First-principles data

At the r²SCAN+rVV10 with HSE06 band edges level, the Ge vacancy (V<sub>Ge</sub>) in GeAsSe (#52) (4c site at fractional coordinates (0.25, 0, 0.23), growth optimized for forming this defect) (remark: further charges may be stable) shows a midgap formation energy of 1.87 eV.
According to r²SCAN with HSE06 band edges, a K atom occupying a Ba lattice site (K<sub>Ba</sub>) in CaFe2O4-type BaLa<sub>2</sub>O<sub>4</sub> (in the growth limit that most favours this defect) (remark: further charges may be stable) has a midgap formation energy of -0.47 eV.
At the r²SCAN with HSE06 band edges level, Cu at an interstitial site (Cu<sub>i</sub>) in molybdenum trioxide (#176) (at the chemical potentials of the host's decomposition phases) (remark: further charges may be stable) shows a midgap formation energy of 0.81 eV.
At the r²SCAN+rVV10 with HSE06 band edges level, a C atom occupying a Se lattice site (C<sub>Se</sub>) in 2H-tungsten diselenide (in the growth limit that most favours this defect) (remark: further charges may be stable) shows a midgap formation energy of 2.45 eV.
At the r²SCAN with HSE06 band edges level, antisite Au on the Ba sublattice (Au<sub>Ba</sub>) in BaAuSF (#67) (in the growth limit that most favours this defect) (remark: further charges may be stable) shows a midgap formation energy of 1.12 eV.
At the r²SCAN with HSE06 band edges level, the C vacancy (V<sub>C</sub>) in 15R-silicon carbide (#160) (lattice site 3a (0 0 0.32), growth environment most favourable for its incorporation) shows a midgap formation energy of 3.58 eV.
At the r²SCAN+rVV10 with HSE06 band edges level, the Se vacancy (V<sub>Se</sub>) in SrCaTeSe (#160) (in the growth limit that most favours this defect) (remark: further charges may be stable) shows a midgap formation energy of -0.09 eV.
At the r²SCAN+rVV10 with HSE06 band edges level, the Te vacancy (V<sub>Te</sub>) in CsNaTe (#129) (in the growth limit that most favours this defect) (remark: further charges may be stable) shows a midgap formation energy of -0.06 eV.
According to r²SCAN+rVV10 with HSE06 band edges, a P atom occupying a Se lattice site (P<sub>Se</sub>) in δ-gallium selenide (#186) (growth environment in which the defect forms most readily, lattice site 2b (1/3, 2/3, 0.61)) has a midgap formation energy of 0.62 eV.
According to r²SCAN with HSE06 band edges, dysprosium on the copper site in ilmenite-type VCuO3 (R-3) (under the most favorable growth conditions for the defect) (remark: further charges may be stable) has a midgap formation energy of 1.70 eV.
According to r²SCAN with HSE06 band edges, a K atom occupying a Ba lattice site (K<sub>Ba</sub>) in Ba<sub>2</sub>MgC<sub>6</sub>O<sub>6</sub>N<sub>6</sub> (#148) (at the chemical potentials of the host's decomposition phases) (remark: further charges may be stable) has a midgap formation energy of 0.82 eV.
According to r²SCAN with HSE06 band edges, H at an interstitial site (H<sub>i</sub>) in delafossite copper gallium oxide (#166) (in the growth limit that most favours this defect) has a midgap formation energy of 1.72 eV.